PBE0-D3(BJ)//ωB97X-D3(BJ) run on the gas-phase dissociative ionization e⁻ + RhCp(CO)(PH3) → Rh(CO)(PH3) + Cp⁺ + 2 e⁻ (remark: not checked against measurements) finished: thermodynamic threshold (T = 0 K) = 11.77 eV
PBE0-D3(BJ)//ωB97X-D3(BJ) run on the gas-phase dissociative electron attachment e⁻ + SiHClBr → SiHBr + Cl⁻ (remark: not checked against measurements) finished: thermodynamic threshold (T = 0 K) = -0.02 eV
ωB97M-V//ωB97X-D3(BJ) run on gas-phase dissociative electron attachment e⁻ + HfPhCl3 → HfCl3⁻ + Ph (remark: not checked against measurements) finished: thermodynamic threshold (T = 0 K) = 2.52 eV
r²SCAN-D4//ωB97X-D3(BJ) run on the gas-phase dissociative electron attachment e⁻ + PHF2 → PHF⁻ + F (remark: not checked against measurements) finished: thermodynamic threshold (T = 0 K) = 4.18 eV
ωB97M-V//ωB97X-D3(BJ) run on gas-phase reaction e + OsOCl4 → OsCl4 + O⁺ + 2e (remark: not checked against measurements; a ground state's spin is unsure) finished: thermodynamic threshold (T = 0 K) = 18.25 eV
r²SCAN-D4//ωB97X-D3(BJ) run on the gas-phase dissociative ionization e⁻ + CoCl(tmeda) → Co(tmeda) + Cl⁺ + 2 e⁻, tmeda: tetramethylethylenediamine (remark: not checked against measurements; a ground state's spin is unsure) finished: thermodynamic threshold (T = 0 K) = 18.15 eV
PBE0-D3(BJ)//ωB97X-D3(BJ) run on gas-phase dissociative ionization e⁻ + BCl(NMe2)2 → B(NMe2)2⁺ + Cl + 2 e⁻ (remark: not checked against measurements) finished: thermodynamic threshold (T = 0 K) = 10.15 eV
PBE0-D3(BJ)//ωB97X-D3(BJ) run on dissociative electron attachment to gas-phase ZrH3(SH) yielding rearranged ZrH2(SH)⁻ and H (remark: not checked against measurements) finished: thermodynamic threshold (T = 0 K) = -0.14 eV
B2GP-PLYP-D3(BJ)//ωB97X-D3(BJ) run on the gas-phase dissociative electron attachment e⁻ + IrBr(CO) → Ir(CO) + Br⁻ (remark: not checked against measurements) finished: thermodynamic threshold (T = 0 K) = -0.47 eV
B2GP-PLYP-D3(BJ)//ωB97X-D3(BJ) run on NH2⁺ + TiCl(NH2) + 2e⁻ fragmentation channel of gas-phase TiCl(NH2)2 under electron impact (remark: not checked against measurements) finished: thermodynamic threshold (T = 0 K) = 15.11 eV
PBE0-D3(BJ)//ωB97X-D3(BJ) run on electron-impact polar dissociation of RuI gas to I⁻ + Ru⁺ (remark: not checked against measurements; includes a large, rough spin-orbit shift; an atom's spin-orbit lowering may be too small) finished: thermodynamic threshold (T = 0 K) = 6.92 eV
B2GP-PLYP-D3(BJ)//ωB97X-D3(BJ) run on the gas-phase dissociative electron attachment e⁻ + ZrCl(OMe)2 → Zr(OMe)2⁻ + Cl (remark: not checked against measurements) finished: thermodynamic threshold (T = 0 K) = 4.88 eV
B2GP-PLYP-D3(BJ)//ωB97X-D3(BJ) run on gas-phase ion-pair formation e⁻ + RuCp2 → RuCp⁺ + Cp⁻ + e⁻ (remark: not checked against measurements) finished: thermodynamic threshold (T = 0 K) = 10.06 eV
ωB97M-V//ωB97X-D3(BJ) run on polar dissociation of an isolated ZnHF molecule to ZnH⁺ and F⁻ by electron impact (remark: not checked against measurements) finished: thermodynamic threshold (T = 0 K) = 9.96 eV
PBE0-D3(BJ)//ωB97X-D3(BJ) run on S⁻ + Fe channel in DEA to gaseous FeS (remark: not checked against measurements) finished: thermodynamic threshold (T = 0 K) = 1.31 eV
ωB97M-V//ωB97X-D3(BJ) run on gas-phase ion-pair formation e⁻ + CoMe2 → CoMe⁺ + CH3⁻ + e⁻ (remark: not checked against measurements) finished: thermodynamic threshold (T = 0 K) = 9.67 eV
r²SCAN-D4//ωB97X-D3(BJ) run on SiH3 + rearranged SiH3O⁺ + 2e⁻ channel in the electron ionization of gas-phase (SiH3)2O (remark: not checked against measurements) finished: thermodynamic threshold (T = 0 K) = 11.54 eV
PBE0-D3(BJ)//ωB97X-D3(BJ) run on gas-phase dissociative ionization e⁻ + ZrCl2(NEtMe) → ZrCl2 + NEtMe⁺ (rearranged) + 2 e⁻ (remark: not checked against measurements) finished: thermodynamic threshold (T = 0 K) = 9.28 eV
ωB97M-V//ωB97X-D3(BJ) run on the gas-phase dissociative electron attachment e⁻ + Hf(MeCp)2Me → Hf(MeCp)Me + MeCp⁻ (remark: not checked against measurements; spin-contaminated) finished: thermodynamic threshold (T = 0 K) = 3.08 eV
B2GP-PLYP-D3(BJ)//ωB97X-D3(BJ) run on gas-phase dissociative ionization e⁻ + Mo(NtBu)(NH2) → Mo(NH2) + NtBu⁺ (rearranged) + 2 e⁻ (remark: not checked against measurements; a structure keeps a stray imaginary mode) finished: thermodynamic threshold (T = 0 K) = 11.02 eV
PBE0-D3(BJ)//ωB97X-D3(BJ) run on gas-phase dissociative ionization e⁻ + SiMe3(NEtMe) → SiMe3 + NEtMe⁺ (rearranged) + 2 e⁻ (remark: not checked against measurements) finished: thermodynamic threshold (T = 0 K) = 9.08 eV
r²SCAN-D4//ωB97X-D3(BJ) run on the gas-phase dissociative electron attachment e⁻ + MoCl5 → MoCl4⁻ + Cl (remark: not checked against measurements) finished: thermodynamic threshold (T = 0 K) = -0.43 eV
r²SCAN-D4//ωB97X-D3(BJ) run on gas-phase dissociative attachment (e + Te(CF3)2 → CF3⁻ + Te(CF3)) (remark: not checked against measurements) finished: thermodynamic threshold (T = 0 K) = 0.53 eV
r²SCAN-D4//ωB97X-D3(BJ) run on dissociative electron ionisation of an isolated Ta(OH)2 molecule into Ta(OH)⁺, neutral OH and 2 outgoing electrons (remark: not checked against measurements; a ground state's spin is unsure) finished: thermodynamic threshold (T = 0 K) = 12.61 eV